Mg8Cu8GaSn7 (F-43m) / r2SCAN, from the optical spectrum / Drude plasma frequency 6.18 eV
Cu12MgAl3S16 (I-43m) / r2SCAN, from the optical spectrum / Drude plasma frequency 2.77 eV
lanthanum tritelluride (Cmcm) / r2SCAN, from the optical spectrum / Drude plasma frequency 5.71 eV
CoFe3Al8N12 (P3m1), wavelength: 555, thickness: 200 / r2SCAN, from the optical spectrum / Drude plasma frequency 0.79 eV